Calculated properties

crystal & symmetry & functional & plasma frequency [eV] & rms Fermi velocity [×10⁵ m/s] & resistivity times mean free path [×10⁻¹⁶ Ω m²] & lowest plasma frequency [eV] & highest plasma frequency [eV] & resistivity times mean free path along best axis [×10⁻¹⁶ Ω m²] \\
\hline
Ca2ZnGa3 & Cm & r2SCAN & 3.79 & 6.11 & 22.2 & 3.27 & 4.26 & 19.0 \\
BaCaLa2Te4 & P2/m & r2SCAN+rVV10 & 3.36 & 5.51 & 25.1 & 3.05 & 3.54 & 22.8 \\
yttrium cobalt ruthenium carbide (YCoRu2C) & P4/mmm & r2SCAN & 3.29 & 3.71 & 19.3 & 3.20 & 3.47 & 16.7 \\
ZrTi4In & Cmmm & r2SCAN & 2.41 & 2.16 & 19.8 & 1.92 & 2.67 & 15.8 \\
Y4Sc3Rh2 & C2/m & r2SCAN & 2.21 & 2.41 & 25.8 & 1.67 & 2.67 & 17.7 \\
intermetallic CaRhSn5 & P4/mmm & r2SCAN & 4.37 & 7.63 & 21.0 & 4.18 & 4.46 & 20.4 \\
intermetallic CaAuGaAl & C2/m & r2SCAN & 4.59 & 7.66 & 18.9 & 4.07 & 5.36 & 13.9 \\
intermetallic Sc4RhZn2Al & R-3m & r2SCAN & 3.34 & 3.66 & 18.0 & 3.16 & 3.42 & 17.0 \\